| Formula | Space group | System | Theory | Remark | Result |
|---|---|---|---|---|---|
| AgAu3Hg4S4 | No. 2 | - | DFT-PBEsol | - | polycrystalline transverse sound velocity 0.746 km s⁻¹; elastic Debye temperature θD 87.98 K |
| PuRu(110) | No. 221 | film 9.4 angstroms in thickness | mBEEF | doubtful | magnetic moment per atom 2.25 μB per atom |
| Ti2W | P21/m | - | r2SCAN+SOC | - | near-Fermi-level density of states (DOS, window half-width ≈ 0.2 eV) 1.308 states/eV per atom |
| Ir2Cu3Al5 | No. 12 | Zn substituting for Cu (10-fold site), 1 in every 12 substituted | DFT-PBEsol | - | near-Fermi-level density of states (DOS, window half-width ≈ 0.4 eV) 0.309 states/eV per atom |
| Zr2AuAl2 | C2/m | Cd substituting for Au, 1 in 6 | OFR2 | - | near-Fermi-level density of states (DOS, window half-width ≈ 0.4 eV) 0.604 states/eV per atom |
| Ga7PSb6 | P1 | neutral Sb vacancy (site 1 of 6), 28-atom cell | hybrid DFT (HSE06) | - | computed widest DOS gap near the Fermi level EF 0.306 eV; computed energy gap between occupied and unoccupied states 0.000 eV |
| SrHOCl(11-20) | No. 186 | film 4.1 angstroms in thickness | hybrid DFT (HSE06) | - | computed minimum direct band gap 5.707 eV |
| MgScGa(001) | No. 62 | film 16.6 angstroms in thickness | DFT-PBEsol | - | near-Fermi-level density of states (DOS, window half-width ≈ 0.2 eV) 0.700 states/eV per atom |
| La3FeC3 | Cmcm | - | PET-OMat-S (machine-learned potential) | - | mean atomic volume 18.5 Å3/atom |
| Hf2STe3 | No. 12 | neutral Hf monovacancy (8-fold site), 36 atoms/cell | r2SCAN+D3(BJ) | - | displacement d_max of the most displaced host atom 0.330 angstrom |
| Co3PdNi2 | No. 123 | - | DFT (r2SCAN) | - | magnetic moment per atom 1.26 μB per atom |
| Fr2NiH4 | No. 139 | - | hybrid DFT (HSE06) | doubtful | directionally averaged hole effective mass (harmonic mean) 8.020 m₀ |